DFT results

At the r²SCAN+D3(BJ) level, Ti₂PtS₆ (P3̄m1) shows a K0 of 46 GPa.
At the PET-OMAD-S (machine-learned potential) level, ordered Mg₀.₄Hg₀.₆S₀.₈Se₀.₂ (Imm2) shows a K0 of 55 GPa.
At the SevenNet-0 (machine-learned potential) level, V₆WPd (I4/mmm) shows a K0 of 199 GPa.
At the MACE-MPA-0 (machine-learned potential) level, Nb4TaC4 (I4/m) shows a K0 of 267 GPa.